First-principles data

PBEsol on HSE06 geometries gives the (Ti_Hf + Mg_Hf) complex in orthorhombic hafnium dioxide [Pca2₁, No. 29] (charge -1, spin 1/2, about C1 symmetry, nucleus: Hf with 7 O at 2.02 to 2.25 Å, 2.25 Å from the atom with the most spin) (remark: this charge is never the stable one; the electron may be partly the host's own; the isotropic part lacks core polarization) a ¹⁷⁷Hf isotropic hyperfine parameter a_iso of -12.1 MHz and a ¹⁷⁷Hf anisotropic hyperfine parameter b (A∥ = a + 2b) of 0.01 MHz.